When a shorted capacitor of wurtzite Al0.67Sc0.33N (0001) between Ti-ended TiN(111) electrodes (8 cation planes thick, ordered alloy with zigzag chains of the rarer cation, rock-salt TiN strained to fit the film, abrupt single-domain model, with Ru in place of the metal of the electrode's first plane at its top interface, polarized away from the top interface) is calculated with r²SCAN+rVV10 (remark: not checked against measurements), the mean bulk cation–anion polar displacement along the out-of-plane direction is 0.50 Å.